derived from displacements and Berry phases for the dielectric response (r²SCAN) gives Eu2 O4 Si1 in P2_1/c, no. 14 a mean frequency of the polar vibrations of 155 cm⁻¹.
derived from displacements and Berry phases for the dielectric response (r²SCAN+U) gives NaCo2(SeO4)2(OH)·H2O in Cm, no. 8 a mean frequency of the polar vibrations of 166 cm⁻¹.
derived from displacements and Berry phases for the dielectric response (r²SCAN+U) gives Ca1 Fe1 La1 O6 Sb1 in P1, no. 1 a mean frequency of the polar vibrations of 189 cm⁻¹.
derived from displacements and Berry phases for the dielectric response (r²SCAN+U) gives GdTiTaO6 in P312 a mean frequency of the polar vibrations of 189 cm⁻¹.
derived from displacements and Berry phases for the dielectric response (r²SCAN+U) predicts that Cr1 Na2 O4 Rb1 in P2_1/m, no. 11 has a mean frequency of the polar vibrations of 77 cm⁻¹.
derived from displacements and Berry phases for the dielectric response (r²SCAN+rVV10) gives Ca4MnSe5 in I-4 a mean frequency of the polar vibrations of 211 cm⁻¹.